Computed values

When the mean spectrum of 32 random O atoms in amorphous phase of In-Ga-Zn-O with 10:1:1 cation stoichiometry (defect-free, 1 eV broadening, energy axis calibrated against the measured ZnO peak) is calculated with r2SCAN with a full core hole (remark: not checked against measurements; a learned potential made the glass), the O K-edge absorption cross section at the 1st of 2 peaks is 0.90 Mb and the O K-edge absorption cross section at the 2nd of 2 peaks is 0.70 Mb.